DFT results

We ran Boltzmann equation in the hybrid HSE06 on V$_{3}$Ca$_{2}$O$_{8}$ in C2/m, #12 (remark: without scattering by spins, k-mesh untested) and found that its ratio of the best direction's lattice thermal conductivity to the worst's at 300 K by the Boltzmann equation in HSE06 is 1.21, its lattice thermal conductivity in its worst direction at 300 K by the Boltzmann equation in HSE06 is 4.73 W/(m K) and its mean lattice thermal conductivity in HSE06 at 300 K is 5.13 W/(m K).
When InHg$_{2}$CuSe$_{4}$ in Cm, #8 is calculated with Boltzmann equation in the hybrid HSE06 (remark: k-mesh untested), the ratio of the best direction's lattice thermal conductivity to the worst's at 300 K by the Boltzmann equation in HSE06 is 1.40, the lattice thermal conductivity in its worst direction at 300 K by the Boltzmann equation in HSE06 is 0.72 W/(m K) and the mean lattice thermal conductivity at 300 K by the Boltzmann equation in HSE06 is 0.86 W/(m K).
We ran Boltzmann equation in the hybrid HSE06 on Y6Pt2C in P21/c (remark: without scattering by electrons; metallic, and in good metals electrons carry most of the heat; the lattice part leaves out scattering by electrons, so may be too high) and found that its ratio of the best direction's lattice thermal conductivity to the worst's at 300 K by the Boltzmann equation in HSE06 is 1.23, its lattice thermal conductivity in its worst direction at 300 K by the Boltzmann equation in HSE06 is 1.00 W/(m K) and its mean lattice thermal conductivity in HSE06 at 300 K is 1.14 W/(m K).
We ran Boltzmann equation in the hybrid HSE06 on triclinic nickel metavanadate (remark: without scattering by spins) and found that its ratio of the best direction's lattice thermal conductivity to the worst's at 300 K by the Boltzmann equation in HSE06 is 1.70, its lattice thermal conductivity in its worst direction at 300 K by the Boltzmann equation in HSE06 is 3.25 W/(m K) and its mean lattice thermal conductivity in HSE06 at 300 K is 4.45 W/(m K).
When SiSe in Cmc21 is calculated with Boltzmann equation in the hybrid HSE06+D3 (remark: relaxed again to a b axis 7% shorter than its try's), the ratio of the best direction's lattice thermal conductivity to the worst's at 300 K by the Boltzmann equation in HSE06 is 10.42, the share of the lattice thermal conductivity that is tunnelling between modes at 300 K by the Boltzmann equation in HSE06 is 0.47 %, the mean width of the phonons, as a share of their frequency, at 300 K by the Boltzmann equation in HSE06 is 1.20 %, the lattice thermal conductivity in its worst direction at 300 K by the Boltzmann equation in HSE06 is 1.67 W/(m K) and the mean lattice thermal conductivity in HSE06 at 300 K is 11.1 W/(m K).
We ran Boltzmann equation in the hybrid HSE06 on pyrophanite (manganese(II) titanate) (remark: without scattering by spins) and found that its ratio of the best direction's lattice thermal conductivity to the worst's at 300 K by the Boltzmann equation in HSE06 is 1.18, its lattice thermal conductivity in its worst direction at 300 K by the Boltzmann equation in HSE06 is 6.32 W/(m K) and its mean lattice thermal conductivity in HSE06 at 300 K is 7.06 W/(m K).
When sarcopside-type nickel orthophosphate is calculated with Boltzmann equation in the hybrid HSE06 (remark: without scattering by spins), the ratio of the best direction's lattice thermal conductivity to the worst's at 300 K by the Boltzmann equation in HSE06 is 1.70, the lattice thermal conductivity in its worst direction at 300 K by the Boltzmann equation in HSE06 is 5.05 W/(m K) and the mean lattice thermal conductivity in HSE06 at 300 K is 7.06 W/(m K).
We ran Boltzmann equation in the hybrid HSE06+D3 on metaarsenic acid in P2$_{1}$/c, #14 (remark: relaxed again to an a axis 12% shorter than its try's) and found that its ratio of the best direction's lattice thermal conductivity to the worst's at 300 K by the Boltzmann equation in HSE06 is 10.35, its share of the lattice thermal conductivity that is tunnelling between modes at 300 K by the Boltzmann equation in HSE06 is 5.00 %, its mean width of the phonons, as a share of their frequency, at 300 K by the Boltzmann equation in HSE06 is 3.70 %, its lattice thermal conductivity in its worst direction at 300 K by the Boltzmann equation in HSE06 is 1.54 W/(m K) and its mean lattice thermal conductivity in HSE06 at 300 K is 6.69 W/(m K).
When NbFeCa$_{2}$O$_{6}$ in P2$_{1}$/c, #14 is calculated with Boltzmann equation in the hybrid HSE06 (remark: without scattering by spins), the ratio of the best direction's lattice thermal conductivity to the worst's at 300 K by the Boltzmann equation in HSE06 is 1.13, the lattice thermal conductivity in its worst direction at 300 K by the Boltzmann equation in HSE06 is 4.28 W/(m K) and the mean lattice thermal conductivity in HSE06 at 300 K is 4.61 W/(m K).
We ran Boltzmann equation in the hybrid HSE06+D3 on ScVCl6 in P-31c (remark: without scattering by spins) and found that its ratio of the best direction's lattice thermal conductivity to the worst's at 300 K by the Boltzmann equation in HSE06 is 3.89, its lattice thermal conductivity in its worst direction at 300 K by the Boltzmann equation in HSE06 is 0.92 W/(m K) and its mean lattice thermal conductivity in HSE06 at 300 K is 2.7 W/(m K).
We ran Boltzmann equation in the hybrid HSE06 on Ta$_{4}$BaO$_{6}$ in P4/mmm, #123 (remark: without scattering by electrons; metallic, and in good metals electrons carry most of the heat; the lattice part leaves out scattering by electrons, so may be too high) and found that its ratio of the best direction's lattice thermal conductivity to the worst's at 300 K by the Boltzmann equation in HSE06 is 2.17, its lattice thermal conductivity in its worst direction at 300 K by the Boltzmann equation in HSE06 is 7.62 W/(m K) and its mean lattice thermal conductivity in HSE06 at 300 K is 13.55 W/(m K).
When PZT 25/75 in I4mm, #107 (temperature: 300) is calculated with Boltzmann equation in the hybrid HSE06, the ratio of the best direction's lattice thermal conductivity to the worst's at 300 K by the Boltzmann equation in HSE06 is 1.53 and the mean width of the phonons, as a share of their frequency, at 300 K by the Boltzmann equation in HSE06 is 5.20 %.
When BaNi$_{2}$As$_{2}$O$_{8}$ in R$\bar{3}$, #148 is calculated with Boltzmann equation in the hybrid HSE06 (remark: without scattering by spins), the ratio of the best direction's lattice thermal conductivity to the worst's at 300 K by the Boltzmann equation in HSE06 is 2.29, the lattice thermal conductivity in its worst direction at 300 K by the Boltzmann equation in HSE06 is 1.21 W/(m K) and the mean lattice thermal conductivity in HSE06 at 300 K is 2.3 W/(m K).
When CrScTeO$_{6}$ in P$\bar{3}$1c, #163 is calculated with Boltzmann equation in the hybrid HSE06 (remark: without scattering by spins), the ratio of the best direction's lattice thermal conductivity to the worst's at 300 K by the Boltzmann equation in HSE06 is 1.44, the lattice thermal conductivity in its worst direction at 300 K by the Boltzmann equation in HSE06 is 10.52 W/(m K) and the mean lattice thermal conductivity in HSE06 at 300 K is 13.62 W/(m K).
We ran Boltzmann equation in the hybrid HSE06 on GeSiO$_{4}$ in I$\bar{4}$, #82 and found that its ratio of the best direction's lattice thermal conductivity to the worst's at 300 K by the Boltzmann equation in HSE06 is 1.39, its lattice thermal conductivity in its worst direction at 300 K by the Boltzmann equation in HSE06 is 8.42 W/(m K), its mean width of the phonons, as a share of their frequency, in HSE06 at 300 K is 2.0 % and its mean lattice thermal conductivity at 300 K by the Boltzmann equation in HSE06 is 10.63 W/(m K).
When AlInSb$_{2}$ in P$\bar{4}$m2, #115 is calculated with Boltzmann equation in the hybrid HSE06, the ratio of the best direction's lattice thermal conductivity to the worst's at 300 K by the Boltzmann equation in HSE06 is 1.28, the lattice thermal conductivity in its worst direction at 300 K by the Boltzmann equation in HSE06 is 15.28 W/(m K), the mean width of the phonons, as a share of their frequency, in HSE06 at 300 K is 0.5 % and the mean lattice thermal conductivity at 300 K by the Boltzmann equation in HSE06 is 18.17 W/(m K).
When O'3-NaNiO2 in C2/m is calculated with Boltzmann equation in the hybrid HSE06 (remark: without scattering by spins), the ratio of the best direction's lattice thermal conductivity to the worst's at 300 K by the Boltzmann equation in HSE06 is 4.41, the lattice thermal conductivity in its worst direction at 300 K by the Boltzmann equation in HSE06 is 7.56 W/(m K) and the mean lattice thermal conductivity in HSE06 at 300 K is 17.5 W/(m K).
We ran Boltzmann equation in the hybrid HSE06 on CuY$_{5}$Te$_{4}$ in I4/m, #87 (remark: without scattering by electrons; metallic, and in good metals electrons carry most of the heat; the lattice part leaves out scattering by electrons, so may be too high) and found that its ratio of the best direction's lattice thermal conductivity to the worst's at 300 K by the Boltzmann equation in HSE06 is 1.72, its lattice thermal conductivity in HSE06 at 300 K in the worst direction is 5.76 W/(m K) and its mean lattice thermal conductivity at 300 K by the Boltzmann equation in HSE06 is 7.15 W/(m K).
We ran Boltzmann equation in the hybrid HSE06 on Ni$_{3}$LiO$_{4}$ in C2/m, #12 (remark: without scattering by spins) and found that its ratio of the best direction's lattice thermal conductivity to the worst's at 300 K by the Boltzmann equation in HSE06 is 1.39, its lattice thermal conductivity in its worst direction at 300 K by the Boltzmann equation in HSE06 is 8.09 W/(m K) and its mean lattice thermal conductivity in HSE06 at 300 K is 9.94 W/(m K).
When CrSc$_{3}$O$_{6}$ in R$\bar{3}$, #148 is calculated with Boltzmann equation in the hybrid HSE06 (remark: without scattering by spins), the ratio of the best direction's lattice thermal conductivity to the worst's at 300 K by the Boltzmann equation in HSE06 is 1.12, the lattice thermal conductivity in HSE06 at 300 K in the worst direction is 17.58 W/(m K) and the mean lattice thermal conductivity at 300 K by the Boltzmann equation in HSE06 is 18.96 W/(m K).
We ran Boltzmann equation in the hybrid HSE06 on SrFeN2 in P-1 (remark: without scattering by spins) and found that its ratio of the best direction's lattice thermal conductivity to the worst's at 300 K by the Boltzmann equation in HSE06 is 1.46, its lattice thermal conductivity in its worst direction at 300 K by the Boltzmann equation in HSE06 is 2.19 W/(m K) and its mean lattice thermal conductivity in HSE06 at 300 K is 2.71 W/(m K).
We ran Boltzmann equation in the hybrid HSE06 on Cd$_{4}$OS$_{3}$ in P$\bar{4}$3m, #215 and found that its ratio of the best direction's lattice thermal conductivity to the worst's at 300 K by the Boltzmann equation in HSE06 is 1.00, its lattice thermal conductivity in its worst direction at 300 K by the Boltzmann equation in HSE06 is 8.14 W/(m K), its mean width of the phonons, as a share of their frequency, in HSE06 at 300 K is 1.1 % and its mean lattice thermal conductivity at 300 K by the Boltzmann equation in HSE06 is 8.14 W/(m K).
We ran Boltzmann equation in the hybrid HSE06 on copper metavanadate in P$\bar{1}$, #2 (remark: without scattering by spins) and found that its ratio of the best direction's lattice thermal conductivity to the worst's at 300 K by the Boltzmann equation in HSE06 is 2.48, its lattice thermal conductivity in its worst direction at 300 K by the Boltzmann equation in HSE06 is 2.33 W/(m K) and its mean lattice thermal conductivity at 300 K by the Boltzmann equation in HSE06 is 4.12 W/(m K).
We ran Boltzmann equation in the hybrid HSE06 on Ti$_{2}$YO$_{5}$ in Pmn2$_{1}$, #31 (remark: without scattering by spins, k-mesh untested) and found that its ratio of the best direction's lattice thermal conductivity to the worst's at 300 K by the Boltzmann equation in HSE06 is 1.62, its lattice thermal conductivity in its worst direction at 300 K by the Boltzmann equation in HSE06 is 3.97 W/(m K), its mean lattice thermal conductivity at 300 K by the Boltzmann equation in HSE06 is 4.91 W/(m K) and its mean lattice thermal conductivity in HSE06 at 300 K in grains of 50 nm is 3.6 W/(m K).